| crystal | space group | system | method | remark | result |
|---|---|---|---|---|---|
| YCoF5 | C2/c | - | r²SCAN | - | length of lattice vector a 8.956 Å; lattice constant b 6.666 Å; cell length c 7.493 Å |
| tetragonal AsSU | P4/nmm | - | rVV10 | - | heat of formation -1.27 eV atom⁻¹ |
| NiAs-type scandium monotelluride | P6$_3$/mmc | (11-20) surface plane, 10.1 Å film | HSE06 | - | work function 3.27 eV |
| tetragonal FeMnSi$_2$Y | I-4m2 | (100) surface plane, 7.7 Å film | LDA | - | net spin moment 0.56 μB/atom |
| orthorhombic Cd$_3$STe$_3$Zn | Amm2 | - | HSE06 | - | theoretical band gap 0.87 eV |
| tetragonal AlIn$_2$Zr | I4/mmm | (100) surface plane, 8.2 Å film | HISS | doubtful | DOS within ~0.2 eV of E$_F$ 0.572 states/eV per atom |
| cubic InTi$_3$ | Pm-3m | (111) surface plane, 9.5 Å film | PBEsol | - | DOS within ~0.2 eV of E$_F$ 1.642 states/eV per atom |
| hexagonal CN$_2$Zr$_3$ | P-6m2 | point defect $\mathrm{P_{N}}$ (site 1 of 2), 1 in 12 | HSE12s | doubtful: the average over energy may be far from the value at the Fermi level itself, and can even change the other way | DOS within ~0.4 eV of E$_F$ 0.224 states/eV per atom |
| Al5PSb4 | I-4 | neutral Al vacancy (next to 1 P and 3 Sb), 40-atom cell | r2SCAN+D3(BJ)-ATM | - | theoretical widest gap in the density of states around E$_F$ 1.073 eV; theoretical gap between the highest occupied and lowest unoccupied levels 0.000 eV |
| orthorhombic Cu$_2$InPt$_3$ | Cmmm | (010) surface plane, 12.1 Å film | PET-OMat-S (machine-learned potential) | - | surface formation energy 1.27 J/m2 |
| tetragonal Cu$_3$O$_4$Sr | P4/mmm | neutral point defect $\mathrm{V_{O}}$, 32-atom cell, from the pure elements | HSE06 | doubtful: it includes the strain energy of another functional's geometry | energy of formation 3.55 eV |
| tetragonal Ni$_4$Ru | I4/m | (110) surface plane, 7.9 Å film | LDA | doubtful: it includes the strain energy of another functional's geometry | surface formation energy 3.23 J/m2 |
| rhombohedral FeLa$_2$LiO$_6$ | R-3 | - | r2SCANh | not the ground state | theoretical widest gap in the density of states around E$_F$ 2.275 eV; theoretical gap between the highest occupied and lowest unoccupied levels 2.275 eV; largest local magnetic moment (spin contribution) 2.611 μB |
| monoclinic KNaO$_2$Zn | C2/c | (010) surface plane, 9.6 Å film | MACE-MPA-0 (machine-learned potential) | - | surface formation energy 0.53 J/m2 |
| orthorhombic BiSbSc$_2$ | Pbcm | point defect $\mathrm{Se_{Bi}}$, 1 in 8 | r²SCAN | - | length of lattice vector a 8.374 Å; lattice constant b 7.246 Å; cell length c 6.962 Å; average nearest-neighbor distance at the 6-coordinate dopant site 2.923 Å; change in cell volume per atom -1.503 % |
| trigonal Na$_2$O$_2$Sr | P-3m1 | (11-20) surface plane, 7.5 Å film | r²SCAN | - | CBM depth below vacuum 1.37 eV |